HSE06-D3(BJ)//r2SCAN+rVV10 with a CCSD(T) cluster correction gives the reaction N-SiH3* + NH2 → N-SiH2* + NH3 (hydrogen abstraction by a radical; following N-H* + SiH3(NiPr2) → N-SiH3* + HNiPr2; the grafted Si is bonded to one NH of the surface) on β-Si3N4(0001) with 6.0 NH2 and 6.0 NH per nm² (1.50 nm² cell) (remark: not checked against measurements) a barrier height ΔE‡ referenced to the adsorbed reactant state of 0.13 eV, a transition-state energy relative to the separated reactants of 0.05 eV, a reverse energy barrier from the product state before desorption of 1.04 eV and an overall barrier height including desorption, max(E_j − E_i) over all states i and later states j of 0.16 eV. B2GP-PLYP-D3(BJ)//ωB97X-D3(BJ) gives the gas-phase ion-pair formation e⁻ + WCl2(OH) → WCl2⁺ + OH⁻ + e⁻ (remark: not checked against measurements) a thermochemical threshold at 0 K of 11.08 eV. RPBE//rev-vdW-DF2 predicts that PF₃(ads) on CoAl(110) with Al/Co termination (remark: the same calculation in rev-vdW-DF2 missed its lab check) has an adsorption energy (negative values indicate binding) of -1.34 eV and an E_f [HF(g)/PH₃(g)/H₂(g) reference] of -2.36 eV. r2SCAN+rVV10 gives the reaction Ru(tmm)(CO)3 → C7H5O3Ru* + H* (by C-H scission; Ru(tmm)(CO)3 = tricarbonyl(trimethylenemethane)ruthenium) at a full inhibitor layer of methanethiol (bound by MeSH → CH3S* + ½ H2; 6.3 per nm²), less one molecule per cell, on clean (0001) facet of Ru (1.57 nm² of surface per supercell) (remark: not checked against measurements; other bonds change too; the inhibitors move aside, over an unknown barrier) an adsorbed-product state energy with respect to the isolated reactants of -0.66 eV. r2SCAN+rVV10 gives a near-interface dangling-bond defect on a Si atom bonded to three O atoms, in SiO₂ on the polar (0001)/(000-1) surfaces of 4H-SiC (4.6 Å into the amorphous SiO2 from interface 1, the Si face, (0001), of 4H-SiC against SiO2, total charge 0, reaction: Si• + H2O → Si-OH + H) (remark: one path at one site in one model; a higher saddle may be missing; more than one step, with one saddle converged; not checked against measurements) a forward activation energy of 0.58 eV and a reverse barrier of 1.07 eV. rev-vdW-DF2 gives MoO(C2H4)F3 adsorbed on Mo(110) a shortest adsorbate-surface Mo-Mo bond length of 2.64 Å, a minimum adsorbate–surface C–Mo distance of 2.30 Å, a minimum adsorbate–surface H–Mo distance of 2.08 Å, a minimum adsorbate–surface F–Mo distance of 2.11 Å, a minimum adsorbate–surface O–Mo distance of 2.05 Å and a C–H bond distance in the adsorbate of 1.15 Å. HSE06-D3(BJ)//r2SCAN+rVV10 gives the etch step (*NH)2(*O)Si(OH) + HCl(g) → (*NH)(*O)SiCl(OH) + *NH2 (HCl breaking the Si-N back bond) on amorphous Si2N2O with 1.7 NH2, 3.4 OH and 3.4 NH per nm² (at the Si that starts bonded to O at 1.62, O at 1.66, N at 1.70 and N at 1.73 Å, whose 1.73 Å bond breaks, 1.18 nm² cell) (remark: r2SCAN+rVV10 missed its lab check on barriers; a higher saddle may lie on the way; its edge-sharing tetrahedra may be unusually reactive; one patch of a glass that a learned potential made; one site of one small amorphous model; the saddle covers only a later part of the step; the saddle covers only part of the step; the surface is metastable, as it has a lower form) a reverse barrier of 0.63 eV. PBEsol on r2SCAN+rVV10 geometries gives B substituting for Al at the 180° domain wall on (213̄0) in wurtzite AlN (inversion domain boundary (IDB*) stepping via migration of its kinks, kink spacing 2½ cells, -2% biaxial strain normal to the polar axis, q = 0, 81 Å² of wall per defect) (remark: not checked against measurements) a migration barrier for the domain-wall step through the defect, easier direction of 0.870 eV, a migration barrier for the domain-wall step through the defect, harder direction of 0.875 eV, a ΔE_barrier for the DW to pass the defect, overall, easier direction of 1.448 eV, an E_a for domain-wall motion past the defect (overall, hard direction) of 1.448 eV and a barrier to domain-wall motion in the defect-free reference, same wall area of 1.161 eV. rev-vdW-DF2 predicts that SiH₃CH₃ adsorbed on the (010) surface of NiSi with mixed Ni/Si termination (lattice parameters b < a < c) (remark: this method missed its lab check on binding energies) has a ΔG_ads (harmonic approximation, 200 °C, 10 Pa) of 0.32 eV, a ΔG_ads (harmonic approximation, 300 °C, 10 Pa) of 0.57 eV and a ΔG_ads (harmonic approximation, 400 °C, 10 Pa) of 0.81 eV. r²SCAN gives an O atom (bonded to 2 In and 2 Zn; 1.71 Å from the defect) at an O vacancy (charge +2; the missing O was bonded to 3 In and 1 Zn; nearest metals In at 1.8 Å, Zn at 2.2 Å, In at 2.4 Å, In at 2.6 Å and Zn at 3.3 Å) in a-InGaZnO₄ (cooling rate 270 K/ps) (remark: not checked against measurements; a learned potential made the glass; includes a lasting rearrangement of the glass; without the cell's charged background, about 0.2 eV higher per unit of positive charge; with the core hole its sign may differ) a ΔE_B(O 1s, initial state) with respect to the pristine-film O average of 0.48 eV and an initial-state oxygen 1s core-electron binding energy minus that of the same atom without the defect of 0.36 eV. DD-PBE0 predicts that F on O's site in amorphous In2O3 (at an O site originally bonded to In at 2.10 Å, In at 2.18 Å, In at 2.21 Å, In at 2.22 Å, Fermi level at the conduction band minimum, against ½F2 and ½O2) (remark: a learned potential made the glass; not checked against measurements; one site in one model) has a ΔE_f (charge +1) of -1.07 eV. harmonic transition-state theory on optB88-vdW//rev-vdW-DF2 gives the surface dissociation step CCN* + * → C2* + N* on Co/Si-terminated CoSi(100) (remark: the same calculation in rev-vdW-DF2 missed its lab check on barriers) a base-10 logarithm of the forward reaction rate constant in s⁻¹ at 200 °C of -2.7, a base-10 logarithm of the forward reaction rate constant in s⁻¹ at 300 °C of -0.1, a base-10 logarithm of the forward reaction rate constant in s⁻¹ at 400 °C of 1.8 and a log10 k_b (s⁻¹ per site, unit coverages) at 300 °C of 4.8. r2SCAN-D4//ωB97X-D3(BJ) predicts that the gas-phase dissociative ionization e⁻ + BCl3(PH3) → BCl3⁺ + PH3 + 2 e⁻ (remark: not checked against measurements) has a thermochemical threshold at 0 K of 11.37 eV. rev-vdW-DF2 predicts that the SiH₃-covered Si-terminated C49-TiSi₂(021) surface (cell axes a < c < b) (slab area 1.36 × 10⁻¹⁴ cm² per cell) (remark: not checked against measurements; the surface itself rearranges; at best metastable in rev-vdW-DF2) has an average formation energy per adsorbate at a coverage of 11.1 nm⁻², relative to gas-phase SiH₄ and H₂ of 0.24 eV. B2GP-PLYP-D3(BJ)//ωB97X-D3(BJ) gives the gas-phase dissociation Fe(OH)(Me-amd) → Fe(OH) + Me-amd (Me-amd: N,N'-dimethylacetamidinato) (remark: not checked against measurements; a ground state's spin is unsure) a bond dissociation energy at 0 K of 4.20 eV. rev-vdW-DF2 predicts that the reaction HF* → F* + H* on Mo/N-terminated β-Mo2N(001) (remark: this method missed its lab check) has an activation energy from the adsorbed reactant of 0.06 eV and an apparent activation energy relative to the gas-phase reactant of -0.43 eV.